crystal & symmetry & case & theory & average distance between the defect P atom and 3 neighboring C atoms [Å] \\
\hline
3C-silicon carbide & F-43m & P_{Si}-Va_{C} complex, 3C polytype, charge +2, C3v symmetry & HSE06 at r2SCAN's lattice & 1.823 \\